{"formula": "bare TiN(100)", "case": "reaction [C4H10O3P]* + Ru(chd)(CO)3 → [C4H10O3P]Ru(chd)(CO)2* + CO (Ru(chd)(CO)3 = tricarbonyl(1,3-cyclohexadiene)ruthenium) at a full inhibitor layer of butylphosphonic acid (bound by BuPO3H2 → PC4H10O3* + ½ H2; 5.6 per nm²), 1.78 nm² cell, gas at 10 Pa", "xc": "transition-state theory on optB88-vdW//r2SCAN+rVV10", "remark": "not checked against measurements; from a constrained structure, not a true saddle; with estimated vibrations", "base-10 logarithm of the reactive sticking coefficient, 250 °C": -81.2}
{"formula": "the gas-phase oxidative addition Ru(chd)(CO)2 + SiH2Cl2 → Ru(SiH2Cl)(chd)Cl(CO)2", "case": "chd: 1,3-cyclohexadiene", "xc": "transition-state theory with Eckart tunneling on ωB97M-V//ωB97X-D3(BJ)", "remark": "this method missed its lab check on rates; part of the path wasn't followed, so the barrier may be higher; overstated, as the saddle lies below the reactants; may be far slower at low pressure", "log10 of the per-collision reaction probability at 100 °C in the high-pressure limit": -4.4, "log10 of the per-collision reaction probability at 200 °C in the high-pressure limit": -4.9, "log10 of the per-collision reaction probability at 300 °C in the high-pressure limit": -5.2, "log10 of the per-collision reaction probability at 400 °C in the high-pressure limit": -5.4}
{"formula": "gas-phase reaction H2O + SiF(OSiH3)3 → HF + Si(OH)(OSiH3)3", "case": "second reactant: a molecular model of a fluoride; surface modeled: silica", "xc": "transition-state theory with Eckart tunneling on ωB97M-V//ωB97X-D3(BJ)", "remark": "not checked against measurements", "log10 of the per-collision reaction probability at 100 °C in the high-pressure limit": -19.7, "log10 of the per-collision reaction probability at 200 °C in the high-pressure limit": -16.6, "log10 of the per-collision reaction probability at 300 °C in the high-pressure limit": -14.5, "log10 of the per-collision reaction probability at 400 °C in the high-pressure limit": -13.1}
{"formula": "abstraction reaction Ga(CH₃)₃ + CH₃ → Ga(CH₂)(CH₃)₂ + CH₄ in the gas phase", "xc": "transition-state theory with Eckart tunneling on ωB97M-V//ωB97X-D3(BJ)", "log10 of the per-collision reaction probability at 100 °C in the high-pressure limit": -9.0, "log10 of the per-collision reaction probability at 200 °C in the high-pressure limit": -7.9, "log10 of the per-collision reaction probability at 300 °C in the high-pressure limit": -7.1, "log10 of the per-collision reaction probability at 400 °C in the high-pressure limit": -6.5}
{"formula": "hydroxylated monoclinic ZrO2(-111), with 4.5 bridging OH per nm²", "case": "reaction [C4H9S]* + MoCl5 → Cl* + [C4H9S]MoCl4 at a full inhibitor layer of butanethiol (bound by BuSH + OH* → C4H9S* + H2O; 3.0 per nm²), less one molecule per cell,, 1.33 nm² cell, gas at 10 Pa", "xc": "transition-state theory on r2SCAN+rVV10", "remark": "not checked against measurements; no saddle was found; the products lie above the transition state; with estimated vibrations", "base-10 logarithm of the reactive sticking coefficient, 400 °C": 0.0}
{"formula": "the gas-phase abstraction Pt(MeCp)(CH3)3 + NH2 → Pt(cyclo[C(CH2)CHCHCHCH])(CH3)3 + NH3", "xc": "transition-state theory with Eckart tunneling on ωB97M-V//ωB97X-D3(BJ)", "remark": "not checked against measurements", "log10 of the per-collision reaction probability at 100 °C in the high-pressure limit": -7.6, "log10 of the per-collision reaction probability at 200 °C in the high-pressure limit": -7.1, "log10 of the per-collision reaction probability at 300 °C in the high-pressure limit": -6.7, "log10 of the per-collision reaction probability at 400 °C in the high-pressure limit": -6.4}
{"formula": "gas-phase ligand exchange between SiH(CH₃)₃ and AlCl₃ to form SiHCl(CH₃)₂ and Al(CH₃)Cl₂", "xc": "transition-state theory with Eckart tunneling on ωB97M-V//ωB97X-D3(BJ)", "remark": "not checked against measurements", "log10 of the per-collision reaction probability at 100 °C in the high-pressure limit": -20.0, "log10 of the per-collision reaction probability at 200 °C in the high-pressure limit": -16.9, "log10 of the per-collision reaction probability at 300 °C in the high-pressure limit": -14.9, "log10 of the per-collision reaction probability at 400 °C in the high-pressure limit": -13.5}
{"formula": "bare Mo(110)", "case": "reaction Mo(PhEt)2 → C16H19Mo* + H* (by C-H scission; Mo(PhEt)2 = bis(ethylbenzene)molybdenum) at a full inhibitor layer of pyridine (bound by pyridine → C5H4N* + ½ H2; 4.6 per nm²), 1.54 nm² cell, gas at 10 Pa", "xc": "transition-state theory on optB88-vdW//r2SCAN+rVV10", "remark": "not checked against measurements; a structure isn't fully relaxed; with estimated vibrations", "base-10 logarithm of the reactive sticking coefficient, 250 °C": -14.6}
{"formula": "gas-phase oxidative addition Rh(C2H4)2(acac) + H2O → RhH(C2H4)2(acac)(OH)", "case": "acac: acetylacetonate", "xc": "transition-state theory with Eckart tunneling on ωB97M-V//ωB97X-D3(BJ)", "remark": "this method missed its lab check on rates; may be far slower at low pressure", "log10 of the per-collision reaction probability at 100 °C in the high-pressure limit": -26.2, "log10 of the per-collision reaction probability at 200 °C in the high-pressure limit": -21.7, "log10 of the per-collision reaction probability at 300 °C in the high-pressure limit": -18.6, "log10 of the per-collision reaction probability at 400 °C in the high-pressure limit": -16.4}
{"formula": "bare W(110)", "case": "reaction [C2H3O2]* + WCl5 → Cl* + [C2H3O2]WCl4* at a full inhibitor layer of acetic acid (bound by AcOH → C2H3O2* + ½ H2; 7.4 per nm²), 1.48 nm² cell, gas at 10 Pa", "xc": "transition-state theory on optB88-vdW//r2SCAN+rVV10", "remark": "not checked against measurements; from a constrained structure, not a true saddle; with estimated vibrations", "base-10 logarithm of the reactive sticking coefficient, 400 °C": -28.1}
{"formula": "clean (111) surface of copper", "case": "reaction Hf(NO3)4 → HfN4O12* (with its ring open), 0.88 nm² supercell, gas pressure 10 Pa", "xc": "transition-state theory on r2SCAN+rVV10", "remark": "this method missed its lab check on sticking probabilities; an upper limit; no saddle was found", "base-10 logarithm of the reactive sticking coefficient, 250 °C": 0.0}
{"formula": "the gas-phase oxidative addition RhCp + H2O → RhHCp(OH)", "xc": "transition-state theory with Eckart tunneling on ωB97M-V//ωB97X-D3(BJ)", "remark": "this method missed its lab check on rates; needs a change of spin, so may be far slower; may be far slower at low pressure", "log10 of the ratio of the singlet-path reaction rate to the collision rate at 100 °C in the high-pressure limit": -9.5, "log10 of the ratio of the singlet-path reaction rate to the collision rate at 200 °C in the high-pressure limit": -8.4, "log10 of the ratio of the singlet-path reaction rate to the collision rate at 300 °C in the high-pressure limit": -7.6, "log10 of the ratio of the singlet-path reaction rate to the collision rate at 400 °C in the high-pressure limit": -7.1}
{"formula": "amorphous WO₃ with an OH density of 4.1 nm⁻², as a model of native W oxide", "case": "reaction O-H* + Hf(OtBu)4 → O-Hf(OtBu)3* + tBuOH (Hf(OtBu)4 = tetrakis(tert-butoxo)hafnium), 1.46 nm² supercell, gas pressure 10 Pa", "xc": "transition-state theory on optB88-vdW//r2SCAN+rVV10", "remark": "r2SCAN+rVV10 missed its lab check on sticking probabilities; an upper limit; no saddle was found; one patch of a glass that a learned potential made", "base-10 logarithm of the reactive sticking coefficient, 250 °C": 0.0}
{"formula": "the gas-phase silylation Co(CH2CHCH2)(CO)3 + Si2H6 → Co(SiH3)(CO)3 + SiH3CH2CHCH2", "xc": "transition-state theory with Eckart tunneling on ωB97M-V//ωB97X-D3(BJ)", "remark": "not checked against measurements; part of the path wasn't followed, so the barrier may be higher", "log10 of the per-collision reaction probability at 100 °C in the high-pressure limit": -16.5, "log10 of the per-collision reaction probability at 200 °C in the high-pressure limit": -14.2, "log10 of the per-collision reaction probability at 300 °C in the high-pressure limit": -12.7, "log10 of the per-collision reaction probability at 400 °C in the high-pressure limit": -11.6}
{"formula": "the gas-phase silylation Ti(CH3)Cl3 + SiH4 → Ti(SiH3)(CH3)Cl2 + HCl", "xc": "transition-state theory with Eckart tunneling on ωB97M-V//ωB97X-D3(BJ)", "remark": "not checked against measurements", "log10 of the per-collision reaction probability at 100 °C in the high-pressure limit": -30.8, "log10 of the per-collision reaction probability at 200 °C in the high-pressure limit": -25.0, "log10 of the per-collision reaction probability at 300 °C in the high-pressure limit": -21.3, "log10 of the per-collision reaction probability at 400 °C in the high-pressure limit": -18.6}
{"formula": "gas-phase reaction HN(CH3)2 + Si(CH3)(OSiH3)3 → CH4 + Si(OSiH3)3(N(CH3)2)", "case": "second reactant: a molecular model of a methyl; surface modeled: a low-k organosilicate", "xc": "transition-state theory with Eckart tunneling on ωB97M-V//ωB97X-D3(BJ)", "remark": "not checked against measurements", "log10 of the per-collision reaction probability at 100 °C in the high-pressure limit": -29.4, "log10 of the per-collision reaction probability at 200 °C in the high-pressure limit": -24.4, "log10 of the per-collision reaction probability at 300 °C in the high-pressure limit": -21.0, "log10 of the per-collision reaction probability at 400 °C in the high-pressure limit": -18.6}
{"formula": "amorphous Si₂N₂O with surface coverages of 1.7 nm⁻² for NH₂, 3.4 nm⁻² for OH and 3.4 nm⁻² for NH", "case": "reaction O-H* + HfCl4 → O-HfCl3* + HCl, 1.18 nm² supercell, gas pressure 10 Pa", "xc": "transition-state theory on rev-vdW-DF2//r2SCAN+rVV10", "remark": "this method missed its lab check on sticking probabilities; its edge-sharing tetrahedra may be unusually reactive; one patch of a glass that a learned potential made; the saddle may be that of another motion; the slab has a lower form", "base-10 logarithm of the reactive sticking coefficient, 250 °C": -0.1}
{"formula": "a-Al₂O₃ slab with 7.2 surface OH per nm²", "case": "reaction [C2H5O]* + Mo(NtBu)2(NMe2)2 → NMe2* + [C2H5O]Mo(NtBu)2(NMe2) (Mo(NtBu)2(NMe2)2 = bis(tert-butylimido)bis(dimethylamido)molybdenum) at a full inhibitor layer of ethanol (bound by EtOH + OH* → C2H5O* + H2O; 5.4 per nm²), less one molecule per cell,, 1.11 nm² supercell, gas pressure 10 Pa", "xc": "transition-state theory on optB88-vdW//r2SCAN+rVV10", "remark": "not checked against measurements; from a constrained structure, not a true saddle; one patch of a glass that a learned potential made; the constraint may raise the top; the slab has a lower form; with estimated vibrations", "base-10 logarithm of the reactive sticking coefficient, 250 °C": -17.0}
{"formula": "gas-phase ligand exchange Ta((CH3)3CN)(N(CH3)2)3 + Si2H6 → TaH((CH3)3CN)(N(CH3)2)2 + CH3N(CH3)SiH2SiH3", "xc": "transition-state theory with Eckart tunneling on ωB97M-V//ωB97X-D3(BJ)", "remark": "not checked against measurements", "log10 of the per-collision reaction probability at 100 °C in the high-pressure limit": -11.4, "log10 of the per-collision reaction probability at 200 °C in the high-pressure limit": -10.4, "log10 of the per-collision reaction probability at 300 °C in the high-pressure limit": -9.8, "log10 of the per-collision reaction probability at 400 °C in the high-pressure limit": -9.3}
{"formula": "gas-phase reaction HfCpCl3 + Si(OH)(CH3)(OSiH3)2 → Hf(OSi(CH3)(OSiH3)2)CpCl2 + HCl", "case": "second reactant: a molecular model of a silanol beside a methyl; surface modeled: a low-k organosilicate", "xc": "transition-state theory with Eckart tunneling on ωB97M-V//ωB97X-D3(BJ)", "remark": "not checked against measurements; overstated, as the saddle lies below the reactants", "log10 of the per-collision reaction probability at 100 °C in the high-pressure limit": -7.2, "log10 of the per-collision reaction probability at 200 °C in the high-pressure limit": -7.5, "log10 of the per-collision reaction probability at 300 °C in the high-pressure limit": -7.6, "log10 of the per-collision reaction probability at 400 °C in the high-pressure limit": -7.7}
{"formula": "a-TiO₂ slab with 4.1 surface OH per nm²", "case": "reaction O-H* + Hf(OtBu)4 → O-Hf(OtBu)3* + tBuOH (Hf(OtBu)4 = tetrakis(tert-butoxo)hafnium), 1.46 nm² supercell, gas pressure 10 Pa", "xc": "transition-state theory on r2SCAN+rVV10", "remark": "this method missed its lab check on sticking probabilities; an upper limit; no saddle was found; one patch of a glass that a learned potential made; the path is probably at a poor site", "base-10 logarithm of the reactive sticking coefficient, 250 °C": 0.0}
{"formula": "ruthenium (0001) surface with an ordered (2×2) oxygen adlayer in hcp hollows at 1/4 monolayer coverage", "case": "reaction MoOCl4 → MoOCl3* + Cl*, 1.01 nm² supercell, gas pressure 10 Pa", "xc": "transition-state theory on r2SCAN+rVV10", "remark": "this method missed its lab check on sticking probabilities; an upper limit; no saddle was found", "base-10 logarithm of the reactive sticking coefficient, 250 °C": 0.0}
{"formula": "a-HfO₂ slab with 6.7 surface OH per nm²", "case": "reaction [C5H7O2]* + Hf(OtBu)4 → OtBu* + [C5H7O2]Hf(OtBu)3* (Hf(OtBu)4 = tetrakis(tert-butoxo)hafnium) at a full inhibitor layer of acetylacetone (enol) (bound by Hacac + OH* → C5H7O2* + H2O; 3.3 per nm²), 1.19 nm² supercell, gas pressure 10 Pa", "xc": "transition-state theory on optB88-vdW//r2SCAN+rVV10", "remark": "not checked against measurements; a higher saddle may lie on the way; an unconfirmed saddle; one patch of a glass that a learned potential made; with estimated vibrations", "base-10 logarithm of the reactive sticking coefficient, 250 °C": -32.8}
{"formula": "gas-phase reaction Hf(CH3O)(MeCp)2(CH3) + Si(NH2)4 → Hf(CH3O)(MeCp)2(NH2) + Si(CH3)(NH2)3", "case": "second reactant: a molecular model of an amino group; surface modeled: silicon nitride", "xc": "transition-state theory with Eckart tunneling on ωB97M-V//ωB97X-D3(BJ)", "remark": "not checked against measurements; another of the model's groups binds in the highest saddle, which may lie too low; part of the path wasn't followed, so the barrier may be higher", "log10 of the per-collision reaction probability at 100 °C in the high-pressure limit": -21.6, "log10 of the per-collision reaction probability at 200 °C in the high-pressure limit": -18.7, "log10 of the per-collision reaction probability at 300 °C in the high-pressure limit": -16.7, "log10 of the per-collision reaction probability at 400 °C in the high-pressure limit": -15.4}